At the HSE06+rVV10 on r2SCAN+rVV10 geometries level, one Mn atom on free-standing monolayer 1T-HfSe2 with two Se vacancies, one in each face and as close as they can be (where it lands, in a periodic sheet of 46 atoms) shows a highest filled level relative to the vacuum (on the atom's side) of -4.79 eV and a lowest empty level relative to the vacuum (on the atom's side) of -4.53 eV.

At the HSE06 level, B on C's site next to interstitial F in 4H-SiC (space group P63mc) (4H polytype, charge +1, spin 1/2, on the quasi-cubic site of C, about Cs symmetry, nucleus: Si with 1 F at 1.68 Å and 3 C at 1.82 to 1.84 Å, 2.96 Å from the atom with the most spin) shows a net spin on the atom (in its Voronoi cell) of 0.004 electrons, a net s spin on the atom (in its PAW sphere) of 0.001 electrons, a net p spin on the atom (in its PAW sphere) of 0.003 electrons and a net d spin on the atom (in its PAW sphere) of 0.001 electrons.

At the harmonic transition-state theory on RPBE//rev-vdW-DF2 level, the surface reaction SiH₂F_ads → SiH₂_ads + F_ads on single-crystal Ir(211) shows a log10 of the backward rate constant in s⁻¹ (300 °C, per site at unit coverages) of 7.9.

According to r2SCAN-D4//ωB97X-D3(BJ), dissociative ionization of gaseous AlHF₂ into AlHF + F⁺ + 2 e⁻ by electron impact (remark: not checked against measurements) has a thermochemical threshold energy at 0 K of 24.15 eV.

At the rev-vdW-DF2 level, CH₃C(CH₃)NC(CH₃)N/Cu(111) shows a shortest bond from adsorbate N to surface Cu of 1.94 Å, a C-C bond length within the adsorbate of 1.50 Å and a longest C-N bond length within the adsorbate of 1.38 Å.

At the r2SCAN+rVV10 level, H interstitial within a freestanding 2H-WSe₂ monolayer (remark: not checked against measurements) shows a formation energy when neutral (from H2 gas) of 1.38 eV.

According to ωB97M-V//r2SCAN+rVV10, the reaction N-H* + Hf(MeCp)2Me(OMe) → N-Hf(MeCp)2(OMe)* + CH4 (first ligand exchange) on beta-Si₃N₄ (0001) surface, 6.0 NH₂/nm² + 6.0 NH/nm² (1.50 nm² surface cell) (remark: r2SCAN+rVV10 missed its lab check on barriers) has an activation barrier (from the adsorbed state) of 1.80 eV, a transition-state energy (relative to the separated reactants) of 0.97 eV, a reverse barrier (from the adsorbed products) of 2.39 eV and an overall barrier (largest rise from any state to a later one, desorption included) of 1.80 eV.

According to r2SCAN, the H interstitial (Hᵢ) in 2H-tungsten(IV) sulfide (2H polytype, at the measured lattice, charge +1, atom: S with 3 W at 2.40 to 2.44 Å, 2.4 Å from the defect) has a Bader charge of S (ground state) of -0.63 e and a change in the Bader charge of S (from the perfect crystal) of 0.05 e.

According to PBEsol on r2SCAN+rVV10 geometries, tetragonal (P4mm) BaTiO₃(001) sandwiched between short-circuited Cr(001) electrodes (16 cation planes thick, ending in TiO2 below and BaO above, bcc Cr strained to fit the film, single domain, polarized away from the top interface) (remark: the same calculation in HSE06 missed its lab check; an interface reacted; carriers spilled into the film in r2SCAN+rVV10, so barriers and fields reflect a pinned band edge, not the interface) has an electron barrier (interface that the polarization points away from) of -0.47 eV, an electron barrier (interface that the polarization points toward) of -0.02 eV, a hole barrier (interface that the polarization points away from) of 2.30 eV and a hole barrier (interface that the polarization points toward) of 1.85 eV.

At the r2SCAN+rVV10 level, c-CeO₂(111) (fluorite, Fm-3m, free-standing slab, 5 cation layers) (with 1 adsorbed H₂O per face in a 51 Å² surface unit cell) (remark: not checked against measurements; sensitive to the arrangement of H; the k-mesh can miss a band edge) shows an electron affinity (from the bulk band edge, mean of both faces) of 4.54 eV.

According to HSE06 on r2SCAN+rVV10 geometries, rutile-phase TiO₂ ((001)-oriented film, in-plane lattice constants fixed to those of RhO₂, space group P42/mnm) (remark: not checked against measurements) has a theoretical band gap of 3.47 eV.

According to PBEsol, wurtzite GaN doped with 8.33% B on the cation sites ((0001) film with εxx = εyy = -1% in the film plane, one Ga₄₄B₄N₄₈ SQS supercell, all dipoles reversed together via the layered hexagonal structure) has a spontaneous polarization (half the charge switched along c) of 141.9 μC/cm².